Calculated properties

tetragonal Nb2Ge3 [I4/mmm, no. 139] (in the W2Ge3 lattice) was studied in r2SCAN, where its avg. NN distance r_NN equals 2.701 Å and its mean Nb-site bond distance (CN = 14) equals 2.890 Å.
Within HSE06, tetragonal BaNi2Ti2O7 [I4/mmm, no. 139] (remark: not the ground state) is found to have a calculated bandgap of 2.31 eV.
BeHgZn2Te4 [P-4m2] was studied in HSE06, where its calculated smallest direct gap equals 1.699 eV.
Within r2SCAN, Pd4Al7In [P-43m] is found to have an average DOS within approximately ±0.4 eV of the Fermi level of 0.385 states/eV per atom, a highest Γ-point phonon frequency of the simulation cell of 302.1 cm^-1 and an excess enthalpy over a mechanical mixture of Fm-3m PdAl2 and Fm-3m PdIn2 of 24.11 meV per atom.
Within HSE06, cubic TiAgCu4 [F-43m, no. 216] (under +4.5% shear between [001] and [110]) is found to have a calculated bandgap of 0.00 eV.
Be3Zn3Te4Se2 [P1] was studied in r2SCAN, where its directional harmonic mean hole mass ⟨1/m_h*⟩⁻¹ equals 0.322 m_e, its highest Γ-point phonon frequency of the simulation cell equals 472.1 cm^-1 and its excess enthalpy over a mechanical mixture of R3m BeZnTe2 and R3m BeZnSe2 equals 18.22 meV per atom.
Within PET-OMat-S (machine-learned potential), hexagonal Ag2LaZn3 [P6/mmm, no. 191] is found to have a lowest optical phonon frequency at Γ (imaginary shown as negative) of 61.51 cm^-1.
orthorhombic AuAlO2 [Pna21, no. 33] was studied in HSE06, where its calculated bandgap equals 3.03 eV.